Relaxed structures from a DFT study of these cases:
- a Ga vacancy with added H near the interface of amorphous SiO2 on β-Ga2O3(-201)
- a Ga vacancy near the interface of amorphous SiO2 on β-Ga2O3(-201)

They can include metastable forms and reference structures, such as a clean host or a free molecule. Learned potentials proposed many of the starting structures, and made any amorphous part.

A periodic cell (Ga59O156Si33, charge -1), relaxed in r2SCAN:
248
Lattice="10.5862 0 0 0.3246 10.5813 0 0 0 27.0751" pbc="T T T"
Ga 4.152 6.855 0.283
Ga 8.056 0.601 0.388
Ga 10.338 2.871 0.611
Ga 1.814 4.768 0.663
O 9.853 1.092 0.843
O 3.571 5.177 0.821
O 8.983 6.426 0.942
O 5.879 7.183 0.895
O 8.105 9.403 0.915
O 1.501 3.026 1.095
O 2.118 0.297 1.214
Ga 6.429 8.845 1.323
O 10.795 8.845 1.263
O 7.008 1.645 1.434
O 6.353 4.478 1.449
O 3.098 8.008 1.381
O 4.18 2.389 1.477
O 5.197 10.125 1.528
O 9.149 3.821 1.572
O 0.904 5.976 1.678
Ga 4.615 4.106 2.208
Ga 0.239 0.084 2.271
Ga 7.508 3.253 2.311
Ga 6.651 6.108 2.311
Ga 9.091 8.51 2.309
Ga 5.376 1.226 2.35
Ga 2.537 2.114 2.403
Ga 1.54 7.547 2.416
Ga 3.586 9.611 2.416
Ga 9.755 5.457 2.471
O 7.266 8.002 2.975
O 0.856 1.546 3.304
O 1.768 9.323 3.323
O 9.602 10.083 3.27
O 3.043 3.699 3.395
O 8.019 5.308 3.432
O 5.148 5.691 3.386
O 10.087 7.283 3.382
O 3.546 0.755 3.452
O 5.843 2.891 3.46
O 6.431 0.102 3.64
O 8.597 2.306 3.665
O 0.196 4.405 3.725
O 4.602 8.541 3.673
O 2.394 6.551 3.786
Ga 8.096 0.634 4.159
Ga 10.298 2.707 4.202
Ga 1.907 4.838 4.242
Ga 4.117 6.876 4.288
Ga 6.258 9.045 4.259
Ga 1.628 9.44 5.227
Ga 3.463 0.96 5.296
Ga 5.648 3.12 5.264
Ga 7.841 5.233 5.286
Ga 10.02 7.324 5.262
O 5.152 1.434 5.848
O 1.108 7.788 5.833
O 7.34 3.567 5.873
O 9.524 5.67 5.883
O 3.304 9.856 5.851
O 0.133 0.085 5.963
O 7.961 0.745 6.029
O 2.319 2.186 6.043
O 6.651 6.422 6.037
O 8.798 8.515 5.953
O 10.154 2.85 6.077
O 4.509 4.294 6.095
O 1.771 4.955 6.107
O 3.942 7.053 6.134
O 6.08 9.165 6.078
Ga 6.168 0.385 7.047
Ga 9.487 10.067 6.973
Ga 0.769 1.601 7.07
Ga 8.372 2.502 7.101
Ga 2.962 3.703 7.121
Ga 10.559 4.589 7.128
Ga 2.159 6.695 7.112
Ga 7.286 7.912 7.091
Ga 5.126 5.816 7.156
Ga 4.32 8.815 7.153
O 7.713 9.697 7.969
O 9.569 1.249 8.083
O 1.194 3.348 8.124
O 0.589 6.135 8.088
O 2.749 8.241 8.103
O 4.974 10.378 8.132
O 6.841 1.862 8.171
O 8.989 4.015 8.172
O 3.385 5.462 8.181
O 5.555 7.589 8.168
O 10.483 9.009 8.198
O 1.793 0.514 8.266
O 3.997 2.617 8.339
O 6.166 4.743 8.361
O 8.288 6.872 8.381
Ga 10.013 7.338 8.842
Ga 1.577 9.435 8.853
Ga 3.451 0.957 8.959
Ga 5.667 3.069 8.954
Ga 7.828 5.198 9.028
Ga 7.487 9.914 9.745
Ga 9.428 1.376 9.944
Ga 1.098 3.458 10
Ga 3.325 5.596 10.064
Ga 5.447 7.788 10.067
O 9.168 10.278 10.435
O 0.524 1.804 10.522
O 2.782 3.91 10.576
O 5.032 6.071 10.636
O 10.127 7.48 10.626
O 7.045 8.403 10.673
O 4.223 8.974 10.711
O 1.423 9.54 10.673
O 3.224 1.156 10.768
O 5.605 3.183 10.811
O 10.489 4.635 10.76
O 2.171 6.793 10.808
O 6.143 0.342 10.936
O 7.606 5.043 10.867
O 8.408 2.369 11.192
Ga 10.302 9.142 11.553
Ga 0.532 6.226 11.684
Ga 5.939 4.831 11.798
Ga 2.731 8.391 11.772
Ga 1.505 0.721 11.875
Ga 8.97 4.21 11.86
Ga 3.608 2.856 11.999
Ga 4.597 10.521 11.994
Ga 6.473 1.954 12.053
Ga 7.304 9.685 12.35
O 10.402 0.187 12.583
O 9.375 5.896 12.75
O 8.758 8.614 12.663
O 2.936 10.035 12.733
O 4.778 1.622 12.795
O 4.334 4.487 12.797
O 0.831 7.951 12.817
Ga 9.16 1.438 12.903
O 1.976 2.35 12.877
O 1.547 5.169 12.973
O 3.79 7.283 12.997
O 7.51 0.754 13.136
O 5.718 9.456 13.193
O 9.743 3.131 13.266
O 6.918 3.723 13.277
O 6.968 6.864 13.442
Si 8.566 7.135 13.437
Ga 3.194 5.688 13.609
Ga 0.887 3.581 13.709
Ga 5.388 7.789 13.812
Si 0.481 7.995 14.431
O 9.525 7.526 14.726
O 0.892 9.455 14.944
Si 6.821 3.721 14.97
O 1.435 6.886 15.106
O 0.67 4.187 15.408
O 4.788 7.309 15.414
O 7.479 2.32 15.479
O 5.278 3.757 15.497
O 9.131 0.285 15.586
O 7.636 5.013 15.59
O 3.066 5.183 15.591
Si 1.405 5.496 15.937
Si 0.359 10.42 16.119
O 0.969 1.141 16.381
Si 7.979 1.106 16.417
O 2.996 2.803 16.426
Si 4.008 4.052 16.419
O 6.942 5.591 16.782
Si 4.753 8.025 16.819
O 3.817 9.378 16.862
O 6.7 0.268 16.958
O 6.268 8.426 17.252
Si 1.956 1.996 17.361
O 0.955 5.843 17.417
O 0.364 9.463 17.41
O 8.833 1.471 17.739
O 8.188 3.872 17.944
O 4.267 4.533 17.941
O 4.047 7.1 17.951
Si 6.609 9.753 18.097
O 2.897 1.041 18.242
Si 3.669 10.089 18.324
O 1.191 2.954 18.41
Si 7.67 5.354 18.433
O 8.995 6.346 18.352
Si 10.563 6.205 18.674
Si 8.41 2.583 18.84
Si 4.67 5.88 18.802
O 6.249 6.062 18.916
Si 0.839 9.131 18.919
O 5.205 10.085 18.908
O 2.428 9.388 19.131
O 7.844 9.504 19.118
O 0.53 7.596 19.27
O 6.999 2.083 19.496
O 0.256 5.034 19.74
Si 0.457 3.441 19.781
O 10.446 10.065 19.825
O 9.641 2.648 19.89
O 7.842 4.796 20.18
O 4.013 5.932 20.292
Si 8.909 9.797 20.305
Si 6.906 1.573 21.037
O 1.27 3.164 21.134
O 8.065 0.464 21.17
O 5.474 0.866 21.319
O 9.029 8.56 21.348
Si 7.301 4.44 21.636
O 3.295 10.258 21.698
O 5.738 4.828 21.893
Si 4.34 5.611 21.859
O 7.274 2.828 21.971
Si 4.091 0.822 22.137
O 3.466 2.286 22.057
Si 2.305 3.355 22.344
O 3.048 4.782 22.412
O 0.864 8.786 22.507
O 8.25 5.107 22.793
Si 9.806 8.677 22.762
Si 2.145 9.764 22.789
O 4.512 6.87 22.883
O 1.175 0.573 23.283
O 9.312 10.043 23.508
O 9.312 7.397 23.615
O 4.434 0.566 23.704
O 1.518 3.074 23.766
Si 8.268 6.19 23.982
O 3.036 9.166 23.999
O 6.738 6.587 24.277
Si 5.241 7.176 24.321
Si 0.967 1.693 24.404
O 5.553 8.774 24.503
Si 4.39 9.864 24.597
O 9.981 1.603 24.807
Si 9.03 0.253 24.907
O 8.801 5.623 25.406
O 4.305 6.739 25.558
O 7.713 0.741 25.679
O 1.74 1.352 25.805
O 9.934 9.69 25.927
O 4.113 10.341 26.127
O 10.791 7.19 26.249
O 1.809 9.305 26.334
Si 9.776 5.957 26.637
Si 2.294 0.084 26.659
O 0.181 4.592 26.675
Si 0.364 8.727 26.679

A periodic cell (Ga59O156Si33, charge -2, net moment 1 μB), relaxed in r2SCAN:
248
Lattice="10.5862 0 0 0.3246 10.5813 0 0 0 27.0751" pbc="T T T"
Ga 4.109 6.833 0.333
Ga 8.001 0.575 0.375
Ga 10.278 2.871 0.651
Ga 1.777 4.746 0.686
O 9.795 1.087 0.811
O 3.53 5.144 0.815
O 5.844 7.17 0.89
O 8.056 9.376 0.879
O 1.448 3.005 1.089
O 8.99 6.551 1.054
O 2.073 0.321 1.205
O 10.783 8.877 1.247
O 6.939 1.639 1.375
O 6.304 4.46 1.423
O 3.033 8 1.367
Ga 6.386 8.833 1.357
O 4.126 2.352 1.452
O 9.067 3.867 1.519
O 5.131 10.101 1.489
O 0.835 5.986 1.636
Ga 4.575 4.064 2.199
Ga 0.17 0.053 2.279
Ga 5.327 1.193 2.334
Ga 7.452 3.229 2.29
Ga 6.598 6.084 2.311
Ga 9.049 8.432 2.253
Ga 2.491 2.07 2.398
Ga 1.485 7.533 2.44
Ga 3.546 9.588 2.432
Ga 9.7 5.451 2.536
O 7.23 7.97 2.964
O 9.536 10.032 3.232
O 0.801 1.513 3.278
O 5.082 5.657 3.339
O 1.73 9.303 3.32
O 5.793 2.854 3.43
O 2.994 3.66 3.358
O 7.964 5.272 3.413
O 10.07 7.27 3.396
O 3.504 0.717 3.453
O 6.394 0.052 3.577
O 8.562 2.24 3.584
O 4.588 8.496 3.633
O 0.165 4.341 3.657
O 2.36 6.496 3.735
Ga 8.046 0.584 4.153
Ga 10.24 2.662 4.183
Ga 1.864 4.793 4.21
Ga 4.077 6.843 4.27
Ga 6.232 9.01 4.278
Ga 5.587 3.082 5.249
Ga 1.568 9.421 5.241
Ga 3.428 0.89 5.32
Ga 7.773 5.215 5.277
Ga 9.927 7.327 5.277
O 5.112 1.396 5.836
O 7.301 3.521 5.789
O 9.481 5.63 5.817
O 1.042 7.751 5.788
O 0.047 0.049 5.944
O 6.575 6.431 5.904
O 8.701 8.506 5.947
O 3.25 9.791 5.859
O 7.893 0.712 6.009
O 2.253 2.127 6.013
O 10.088 2.81 6.026
O 4.435 4.277 6.014
O 1.673 4.894 6.043
O 3.831 7.021 6.079
O 6.029 9.196 6.066
Ga 0.686 1.567 7.049
Ga 2.085 6.661 7.026
Ga 9.375 10.04 7.005
Ga 6.094 0.338 7.104
Ga 8.287 2.468 7.058
Ga 2.895 3.664 7.052
Ga 10.492 4.54 7.08
Ga 5.082 5.827 7.113
Ga 7.162 7.897 7.121
Ga 4.278 8.74 7.233
O 9.493 1.229 8.034
O 3.268 5.402 8.03
O 5.509 7.506 8.042
O 7.622 9.667 8.045
O 6.774 1.854 8.14
O 1.094 3.304 8.091
O 8.932 3.961 8.112
O 0.547 6.075 8.055
O 2.664 8.163 8.116
O 10.431 8.938 8.133
O 4.853 10.364 8.107
O 6.134 4.658 8.206
O 1.697 0.477 8.252
O 3.916 2.606 8.292
O 8.262 6.766 8.251
Ga 9.94 7.274 8.772
Ga 1.498 9.389 8.819
Ga 3.359 0.958 8.922
Ga 5.589 3.052 8.927
Ga 7.753 5.137 8.966
Ga 3.17 5.541 9.848
Ga 9.317 1.354 9.892
Ga 7.435 9.774 9.921
Ga 0.908 3.47 9.977
O 4.889 5.832 10.335
O 9.184 10.234 10.269
O 7.234 8.046 10.45
O 0.392 1.794 10.504
O 2.602 3.896 10.505
O 10.141 7.445 10.544
O 3.137 1.111 10.729
O 7.477 4.857 10.749
O 1.39 9.465 10.651
O 5.46 3.069 10.777
O 10.243 4.589 10.769
O 5.985 0.258 10.866
Ga 5.549 7.47 10.876
O 4.287 8.792 10.854
O 2.197 6.602 11.02
O 8.266 2.205 11.264
Ga 10.197 9.135 11.484
Ga 5.777 4.789 11.746
Ga 1.437 0.715 11.832
Ga 10.741 6.194 11.757
Ga 2.649 8.43 11.806
Ga 3.553 2.739 11.879
Ga 8.735 4.133 11.925
Ga 6.389 1.763 11.966
Ga 4.627 10.413 11.995
O 8.568 8.65 12.281
O 5.995 6.52 12.498
O 10.337 0.137 12.563
O 4.106 4.383 12.692
Ga 2.909 5.738 12.692
O 2.879 10.075 12.705
O 4.723 1.542 12.784
O 1.899 2.323 12.813
O 9.053 5.851 12.842
O 0.682 7.907 12.813
Ga 9.077 1.363 12.903
O 1.204 5.16 12.953
O 6.835 3.669 13.149
O 3.48 7.371 13.176
O 9.653 3.063 13.307
O 5.583 9.336 13.275
O 7.44 0.691 13.367
Ga 7.386 9.435 13.398
Ga 0.826 3.514 13.697
Ga 5.262 7.571 13.84
Si 8.404 6.57 14.192
O 7.309 7.783 14.369
Si 0.552 7.887 14.448
Si 6.877 3.927 14.792
O 9.689 7.314 14.89
O 7.76 5.281 15.008
O 0.856 9.394 14.958
O 1.583 6.845 15.106
O 0.932 4.105 15.414
O 7.542 2.602 15.501
O 5.427 4.13 15.527
O 4.855 7.142 15.539
O 9.276 0.501 15.59
Si 1.489 5.495 15.997
Si 0.504 10.519 16.043
O 1.188 1.216 16.195
Si 8.076 1.335 16.338
O 3.056 5.306 16.349
O 3.356 2.808 16.469
Si 4.191 4.194 16.573
O 6.878 0.37 16.879
Si 4.86 7.992 16.851
O 3.902 9.332 16.873
Si 2.144 2.061 17.225
O 0.536 5.888 17.249
O 6.389 8.489 17.192
O 0.533 9.722 17.445
O 8.859 1.844 17.656
Si 6.756 9.832 17.991
O 4.732 4.519 18.099
O 4.285 7.149 18.132
O 2.955 1.054 18.18
O 1.312 2.995 18.279
O 8.04 4.253 18.265
Si 3.805 10.136 18.284
Si 10.696 6.305 18.725
O 5.366 10.208 18.807
Si 8.428 2.803 18.855
Si 4.906 5.908 18.936
O 9.097 6.522 18.925
Si 1.019 9.253 18.907
O 7.999 9.575 19.019
O 6.479 6.258 19.077
O 0.793 7.684 19.162
O 2.603 9.466 19.175
Si 7.881 5.526 19.258
O 7.096 2.22 19.591
Si 0.639 3.5 19.669
O 0.586 5.114 19.707
O 9.728 2.888 19.813
O 10.57 10.083 19.865
Si 9.015 9.795 20.264
O 4.253 5.857 20.42
O 7.912 4.931 20.765
O 1.414 3.098 21.015
O 8.123 0.444 21.13
Si 6.955 1.541 21.061
O 5.497 0.867 21.271
O 9.098 8.538 21.294
O 3.321 10.262 21.716
Si 4.377 5.561 22.011
Si 4.137 0.805 22.144
O 3.522 2.28 22.145
O 7.304 2.683 22.147
Si 7.281 4.301 22.113
Si 2.318 3.324 22.326
O 5.718 4.685 22.253
O 3.019 4.774 22.437
O 0.891 8.753 22.532
Si 9.825 8.618 22.747
Si 2.167 9.752 22.803
O 4.517 6.87 22.957
O 1.176 0.554 23.273
O 8.243 4.844 23.282
O 9.331 7.291 23.541
O 9.269 9.957 23.489
O 4.551 0.514 23.679
O 1.429 3.061 23.682
O 3.074 9.178 24.008
Si 8.277 6.2 24.163
O 6.749 6.659 24.26
Si 0.902 1.688 24.369
Si 5.234 7.187 24.407
Si 4.405 9.896 24.637
O 9.91 1.564 24.71
O 5.538 8.774 24.653
Si 8.988 0.203 24.879
O 7.671 0.682 25.646
O 8.725 5.822 25.643
O 4.295 6.683 25.599
O 1.662 1.409 25.785
O 9.935 9.666 25.889
O 4.082 10.486 26.106
O 0.264 7.215 26.284
O 1.815 9.369 26.3
Si 2.259 0.164 26.659
O 0.149 4.619 26.683
Si 0.392 8.763 26.681
Si 9.828 6.031 26.785

A periodic cell (Ga59O156Si33, charge +2, net moment 1 μB), relaxed in r2SCAN:
248
Lattice="10.5862 0 0 0.3246 10.5813 0 0 0 27.0751" pbc="T T T"
Ga 4.15 6.872 0.282
Ga 8.055 0.604 0.365
Ga 10.339 2.898 0.593
Ga 1.816 4.791 0.661
O 9.836 1.126 0.845
O 3.581 5.183 0.84
O 5.881 7.19 0.885
O 8.109 9.413 0.906
O 1.517 3.037 1.08
O 9 6.533 1.063
O 2.128 0.348 1.219
Ga 6.434 8.854 1.286
O 10.811 8.877 1.267
O 6.985 1.654 1.405
O 3.099 8.015 1.379
O 4.212 2.42 1.517
O 9.151 3.867 1.549
O 6.35 4.506 1.46
O 5.205 10.141 1.514
O 0.901 5.994 1.672
Ga 0.204 0.076 2.259
Ga 7.518 3.261 2.251
Ga 4.62 4.25 2.257
Ga 6.699 6.146 2.302
Ga 9.101 8.459 2.263
Ga 5.446 1.153 2.411
Ga 2.436 2.105 2.436
Ga 1.536 7.562 2.423
Ga 3.583 9.616 2.385
Ga 9.77 5.47 2.527
O 7.273 7.998 2.962
O 0.814 1.538 3.31
O 3.054 3.697 3.343
O 1.788 9.342 3.311
O 9.596 10.056 3.255
O 3.569 0.818 3.409
O 5.751 2.876 3.406
O 8.028 5.309 3.436
O 5.179 5.736 3.401
O 10.128 7.292 3.399
O 8.561 2.307 3.628
O 6.453 0.086 3.655
O 0.221 4.386 3.708
O 4.607 8.575 3.659
O 2.414 6.54 3.761
Ga 8.128 0.615 4.151
Ga 10.255 2.716 4.192
Ga 1.92 4.839 4.231
Ga 4.116 6.92 4.28
Ga 6.28 9.017 4.255
Ga 5.625 3.125 5.242
Ga 1.628 9.451 5.208
Ga 3.463 0.974 5.28
Ga 7.831 5.248 5.282
Ga 10.024 7.337 5.266
O 5.152 1.438 5.821
O 7.318 3.57 5.824
O 1.117 7.8 5.821
O 3.305 9.874 5.825
O 0.128 0.092 5.934
O 9.52 5.676 5.868
O 8.793 8.523 5.936
O 7.963 0.748 6.007
O 2.301 2.202 5.988
O 6.641 6.441 6.016
O 10.13 2.857 6.053
O 4.489 4.309 6.055
O 1.761 4.964 6.082
O 3.936 7.078 6.12
O 6.077 9.175 6.066
Ga 9.49 10.069 6.947
Ga 6.166 0.383 7.024
Ga 0.765 1.604 7.03
Ga 8.364 2.503 7.054
Ga 2.94 3.713 7.081
Ga 10.547 4.598 7.107
Ga 5.112 5.838 7.12
Ga 2.151 6.713 7.09
Ga 7.282 7.923 7.074
Ga 4.316 8.833 7.138
O 7.715 9.699 7.949
O 9.569 1.249 8.037
O 6.837 1.87 8.123
O 1.179 3.348 8.087
O 8.97 4.015 8.14
O 3.369 5.47 8.14
O 0.59 6.138 8.072
O 2.752 8.251 8.098
O 4.968 10.39 8.115
O 5.55 7.607 8.152
O 10.481 9.021 8.184
O 1.784 0.531 8.251
O 3.964 2.622 8.291
O 6.147 4.765 8.319
O 8.284 6.887 8.366
Ga 5.645 3.078 8.845
Ga 10.014 7.345 8.816
Ga 1.576 9.448 8.832
Ga 3.444 0.965 8.94
Ga 7.815 5.207 8.974
Ga 7.512 9.859 9.723
Ga 9.434 1.373 9.871
Ga 1.095 3.457 9.955
Ga 3.281 5.612 10.002
Ga 5.431 7.811 10.036
O 9.169 10.292 10.42
O 0.502 1.822 10.519
O 2.766 3.926 10.551
O 4.983 6.093 10.585
O 10.131 7.502 10.602
O 5.571 3.165 10.708
O 10.495 4.661 10.699
O 7.04 8.376 10.682
O 4.225 8.984 10.729
O 1.435 9.56 10.659
O 3.224 1.169 10.76
O 7.574 5.043 10.827
O 2.179 6.806 10.818
O 6.12 0.297 10.873
O 8.391 2.381 11.101
Ga 10.315 9.162 11.521
Ga 5.869 4.817 11.637
Ga 0.53 6.244 11.647
Ga 8.987 4.233 11.76
Ga 2.73 8.405 11.774
Ga 1.501 0.723 11.856
Ga 6.477 1.904 11.852
Ga 3.59 2.838 11.948
Ga 4.59 10.516 12.002
Ga 7.29 9.683 12.33
O 10.405 0.192 12.576
O 8.765 8.641 12.636
O 9.365 5.906 12.694
O 2.933 10.048 12.739
Ga 9.157 1.456 12.768
O 4.82 1.644 12.76
O 4.343 4.476 12.763
O 0.834 7.961 12.801
O 1.972 2.356 12.864
O 7.507 0.779 13.05
O 1.523 5.175 12.953
O 3.789 7.301 13.04
O 9.702 3.156 13.2
O 6.842 3.631 13.162
O 5.724 9.453 13.214
Si 8.585 7.165 13.373
Ga 3.177 5.681 13.533
O 7.003 6.858 13.514
Ga 0.856 3.582 13.666
Ga 5.4 7.781 13.834
Si 0.484 7.998 14.41
Si 6.544 3.34 14.698
O 9.526 7.507 14.693
O 0.886 9.453 14.94
O 1.427 6.895 15.104
O 7.336 2.188 15.417
O 0.623 4.197 15.37
O 7.834 4.783 15.409
O 5.269 3.849 15.485
O 4.905 7.207 15.465
O 3.029 5.195 15.617
O 9.129 0.243 15.663
Si 1.355 5.502 15.916
O 7.5 5.763 16.035
Si 0.379 10.385 16.143
O 0.987 1.104 16.417
Si 7.957 1.055 16.427
O 2.993 2.809 16.424
Si 3.955 4.081 16.432
Si 4.806 7.983 16.845
O 3.878 9.33 16.864
O 6.723 0.228 17.03
O 6.338 8.362 17.262
Si 1.992 1.955 17.374
O 0.818 5.839 17.38
O 0.387 9.425 17.433
O 8.765 1.742 17.627
O 4.367 4.531 17.923
O 4.128 7.077 18.017
Si 6.657 9.675 18.141
O 3.018 1.033 18.192
O 7.976 4.111 18.21
Si 3.733 10.069 18.32
O 1.218 2.888 18.437
O 9.027 6.399 18.698
Si 4.757 5.848 18.842
O 6.358 6.057 18.837
Si 10.65 6.219 18.768
Si 8.331 2.675 18.855
Si 0.897 9.138 18.943
O 5.253 10.006 18.932
Si 7.802 5.432 19.142
O 2.476 9.428 19.129
O 7.909 9.433 19.13
O 0.68 7.589 19.312
O 6.987 2.11 19.563
Si 0.486 3.404 19.796
O 0.384 5.012 19.77
O 10.476 10.048 19.843
O 9.591 2.752 19.854
Si 8.95 9.742 20.337
O 4.2 5.821 20.351
O 7.83 4.954 20.678
Si 6.893 1.505 21.077
O 8.066 0.414 21.164
O 1.236 3.064 21.16
O 5.448 0.824 21.302
O 9.073 8.495 21.36
O 3.272 10.247 21.72
Si 4.331 5.556 21.965
Si 4.072 0.809 22.144
O 3.468 2.287 22.066
O 7.269 2.699 22.091
Si 7.237 4.315 22.052
O 5.674 4.688 22.197
Si 2.278 3.323 22.359
O 2.97 4.78 22.393
O 0.868 8.741 22.562
Si 9.813 8.601 22.802
Si 2.134 9.746 22.825
O 4.49 6.869 22.907
O 8.215 4.874 23.201
O 1.147 0.554 23.3
O 9.272 9.962 23.523
O 9.317 7.295 23.623
O 4.451 0.572 23.701
O 1.488 3.063 23.774
O 3.041 9.183 24.038
Si 8.243 6.18 24.15
O 6.717 6.638 24.272
Si 0.908 1.688 24.398
Si 5.213 7.2 24.35
O 5.529 8.789 24.58
Si 4.387 9.902 24.625
O 9.914 1.6 24.753
Si 8.994 0.234 24.887
O 8.691 5.742 25.632
O 4.274 6.718 25.566
O 7.675 0.708 25.664
O 1.652 1.379 25.826
O 9.958 9.726 25.934
O 4.101 10.448 26.132
O 10.801 7.22 26.287
O 1.836 9.323 26.355
Si 2.271 0.13 26.657
O 0.175 4.635 26.694
Si 0.384 8.763 26.683
Si 9.79 6.02 26.75
